First-principles data

With r2SCAN, we obtain for a (111)-oriented surface of RbIrNbO6 (space group #3) (remark: perhaps lowered by a distortion) a surface energy σ of 0.70 J/m2. With r2SCAN, we obtain for a (001)-oriented surface of BaPd4Sb4 (space group #87) a surface energy σ of 0.53 J/m2. With r²SCAN+rVV10, we obtain for a (301)-oriented surface of Sr4Ga8Ge15 (space group #121) a surface energy σ of 1.04 J/m2. With r2SCAN, we obtain for a (331)-oriented surface of half-Heusler magnesium silver antimonide (remark: perhaps lowered by a distortion) a surface energy σ of 0.74 J/m2. With r2SCAN, we obtain for a (2-11)-oriented surface of ZnHf2Zr3Ta2O16 (space group #1) a surface energy σ of 1.40 J/m2. Calculations on a (0001)-oriented surface of YBeSi (space group #194) with PBEsol yield a surface energy σ of 1.96 J/m2. Calculations on a (131)-oriented surface of YbNiSi2 (space group #63) (ISPIN = 1) with r2SCAN yield a surface energy σ of 1.41 J/m2. With r2SCAN, we obtain for the (111) surface of tetragonal PbTiO3 (space group P4mm) a surface energy σ of 0.92 J/m2.